DFT results

YAg$_2$Zn$_3$ in P6/mmm, no. 191; DFT-r2SCAN; absorptive part of the interband relative permittivity at 0.5 eV: 134; absorptive part of the interband relative permittivity at 0.75 eV: 46; absorptive part of the interband relative permittivity at 1 eV: 22; absorptive part of the interband relative permittivity at 1.25 eV: 15; absorptive part of the interband relative permittivity at 1.5 eV: 14; absorptive part of the interband relative permittivity at 2 eV: 8.9
Pt$_7$Ge in Fm$\bar{3}$m, no. 225; DFT-r2SCAN; absorptive part of the interband relative permittivity at 3 eV: 15; absorptive part of the interband relative permittivity at 5 eV: 6.4
MgZr$_2$Pt$_2$ in P4/mbm, no. 127; DFT-r2SCAN; absorptive part of the interband relative permittivity at 0.5 eV: 77; absorptive part of the interband relative permittivity at 0.75 eV: 63; absorptive part of the interband relative permittivity at 1 eV: 37; absorptive part of the interband relative permittivity at 1.25 eV: 29; absorptive part of the interband relative permittivity at 1.5 eV: 22; absorptive part of the interband relative permittivity at 2 eV: 19
CaCr$_4$C$_4$ in I4/m, no. 87; DFT-r2SCAN; absorptive part of the interband relative permittivity at 0.5 eV: 49; absorptive part of the interband relative permittivity at 0.75 eV: 37; absorptive part of the interband relative permittivity at 1 eV: 28; absorptive part of the interband relative permittivity at 1.25 eV: 24; absorptive part of the interband relative permittivity at 1.5 eV: 24; absorptive part of the interband relative permittivity at 2 eV: 17
Zr$_2$Mn$_2$In in Cmmm, no. 65; DFT-r2SCAN; absorptive part of the interband relative permittivity at 0.5 eV: 50; absorptive part of the interband relative permittivity at 0.75 eV: 35; absorptive part of the interband relative permittivity at 1 eV: 29; absorptive part of the interband relative permittivity at 1.25 eV: 27; absorptive part of the interband relative permittivity at 1.5 eV: 28; absorptive part of the interband relative permittivity at 2 eV: 22
Y$_2$Pt$_3$CuGa$_4$ in P$\bar{4}$m2, no. 115; DFT-r2SCAN; absorptive part of the interband relative permittivity at 0.5 eV: 99; absorptive part of the interband relative permittivity at 0.75 eV: 61; absorptive part of the interband relative permittivity at 1 eV: 41; absorptive part of the interband relative permittivity at 1.25 eV: 26; absorptive part of the interband relative permittivity at 1.5 eV: 20; absorptive part of the interband relative permittivity at 2 eV: 10
Ba2Pd6ZnGa in C2/m; DFT-r2SCAN; absorptive part of the interband relative permittivity at 0.5 eV: 8.7; absorptive part of the interband relative permittivity at 0.75 eV: 19; absorptive part of the interband relative permittivity at 1 eV: 15; absorptive part of the interband relative permittivity at 1.25 eV: 14; absorptive part of the interband relative permittivity at 1.5 eV: 15; absorptive part of the interband relative permittivity at 2 eV: 19
TaNb$_{12}$Bi$_3$ in Pmmm, no. 47; DFT-r2SCAN; absorptive part of the interband relative permittivity at 3 eV: 20; absorptive part of the interband relative permittivity at 5 eV: 11
SrAuAl in P4/nmm, no. 129; DFT-r2SCAN; absorptive part of the interband relative permittivity at 3 eV: 6.9; absorptive part of the interband relative permittivity at 5 eV: 4.9
MgIr6Al5 in Immm; DFT-r2SCAN; absorptive part of the interband relative permittivity at 3 eV: 12; absorptive part of the interband relative permittivity at 5 eV: 7.6
Zr2AlSn in P21/m; DFT-r2SCAN; absorptive part of the interband relative permittivity at 3 eV: 13; absorptive part of the interband relative permittivity at 5 eV: 11
tantalum monoxide in Pm$\bar{3}$m, no. 221; DFT-r2SCAN; absorptive part of the interband relative permittivity at 3 eV: 11; absorptive part of the interband relative permittivity at 5 eV: 4.9